First-principles data

crystal  symmetry  system  expt.  functional  result
orthorhombic MnFe5Al4 intermetallic  Pmmm, No. 47  -  -  r2SCAN  density 5.73 g/cm³; energy above competing phases 81 meV/atom; cohesive energy 4.26 eV/atom; states at Fermi level 0.47 per eV per atom
hexagonal Gd6MnPo2  P-62m, No. 189  -  -  r2SCAN  density 8.70 g/cm³; energy above competing phases -25 meV/atom; cohesive energy 4.12 eV/atom; states at Fermi level 0.75 per eV per atom
chalcopyrite ZnGeP2  I-42d  -  density 4.17 g/cm³ (chalcopyrite)  r2SCAN+rVV10  density 4.21 g/cm³; energy above competing phases -46 meV/atom; cohesive energy 3.49 eV/atom
orthorhombic CdGaSbTe  Pmn2_1, No. 31  -  -  r2SCAN+rVV10  density 5.72 g/cm³; energy above competing phases 30 meV/atom; cohesive energy 2.75 eV/atom
orthorhombic scandium indium sulfide (ScInS3)  Cmc2_1, No. 36  -  -  r2SCAN+rVV10  density 3.65 g/cm³; energy above competing phases 52 meV/atom; cohesive energy 4.66 eV/atom
rhombohedral Er3Mn2Co7 intermetallic  R-3m, No. 166  -  -  r2SCAN  density 9.60 g/cm³; energy above competing phases 9 meV/atom; states at Fermi level 0.61 per eV per atom
FeRu  Pmma  no spin  -  r2SCAN  density 11.08 g/cm³; cohesive energy 5.12 eV/atom; states at Fermi level 0.945 per eV per atom
rhombohedral La2ThB6C3  R-3m, No. 166  -  -  r2SCAN  density 6.66 g/cm³; energy above competing phases 33 meV/atom; cohesive energy 6.68 eV/atom; states at Fermi level 0.24 per eV per atom